We ran r²SCAN+rVV10 on Cu(001) in contact with BaO-terminated BaSnO3(001) (cubic perovskite structure) (remark: this method failed a lab check: a work of adhesion's change between two substrates) and found that its work of separation (WoS) is 0.700 J/m^2, its work of adhesion (limited to the metal's work of cohesion) is 0.703 J/m^2 and its contact angle is 131 °.